Computed values

At the DFT (LDA) level, Pb_Cr in Cr3Ge (Pm-3n, No. 223) (site fraction 1/24) shows a DOS near EF (about ±0.4 eV) of 0.844 states/eV per atom.
According to DFT-r2SCAN, Ba2C2Br (C2/c, No. 15) has an average bond length from Br to its 6 closest atoms of 3.460 angstrom.
According to DFT-PBEsol, Nb6CS7 (Pm) (far pair) (remark: doubtful) has a defect–defect interaction energy (negative if attractive) of -0.315 eV.
According to OFR2, In_Mg in Mg2Pd8Zn (Cmmm, No. 65) (site fraction 1/6) has a DOS near EF (about ±0.4 eV) of 0.736 states/eV per atom.
At the DFT-r2SCAN level, a (10-10)-oriented Li3YAs2 surface (P-3m1, No. 164) (10.9 Å thick film) shows a specific surface energy of 1.25 J m⁻².
At the optB88-vdW level, Br substituting for Te (3-fold site) in AsTe2 (C2/m) (1 in 24) (remark: doubtful: it includes the strain energy of another functional's geometry) shows a substitutional energy of -0.90 eV.
According to DFT-HSE06, BaSr2V2O8 (R3m, No. 160) (remark: doubtful: the cell and its end members may not have kept one structure) has a mixing energy relative to Ba3V2O8 and Sr3V2O8 in the R-3m structure of 15.37 meV per atom.
According to SevenNet-l3i5 (machine-learned potential), HfZrGe2O8 (P-1) has a shear modulus (VRH average) of 99.54 GPa, a polycrystalline Young's modulus (Hill) of 256.3 GPa, a Γ-point frequency of the computational cell's topmost phonon branch of 770.6 cm⁻¹, a mixing energy relative to ZrGeO4 and HfGeO4 in the P21/c structure of 0.467 meV per atom, a Poisson's ratio νH in the Hill approximation of 0.287 and a polycrystalline longitudinal sound velocity of 7.086 km s⁻¹.